DFT results

cubic Cu3VS4(110)/cubic gadolinium oxide (110) interface by r2SCAN+rVV10 => work of separation 0.93 J/m², interface dipole 3.25 eV
Fe2CoRh (P4/mmm) by r2SCAN + spin-orbit coupling => orbital moments (spins along c, Fe) 0.062 μB, orbital moments (spins along c, Rh) 0.061 μB, orbital moments (spins along a, Fe) 0.063 μB, orbital moments (spins along a, Rh) 0.063 μB
VCo6Si (P4/mmm) by r2SCAN + spin-orbit coupling => orbital moments (spins along c, Si) -0.002 μB, orbital moments (spins along a, Si) -0.002 μB
Hf2RhAu (P4/mmm) by r²SCAN => field gradient Vzz (Au) -2.60 ×10²¹ V/m², field gradient's asymmetry (Au) 0.00, quadrupole coupling size (Au) 34.4 MHz, highest NQR line (Au) 17.2 MHz